DFT results

| formula | system | method | remark | NQCC C_Q for ¹⁷O [MHz] |
|---|---|---|---|---|
| amorphous Ga-Zn oxide (Ga:Zn = 5:1) | O atom (bonded to 3 Ga; 3.42 Å from the defect) at an O vacancy (charge +2; the missing O was bonded to 2 Ga and 1 Zn; nearest metals Ga at 2.0 Å, Ga at 2.1 Å, Zn at 2.5 Å, Ga at 3.6 Å and Zn at 3.7 Å) | HSE06 on r2SCAN geometries | such values missed their lab check; a learned potential made the glass | 4.80 |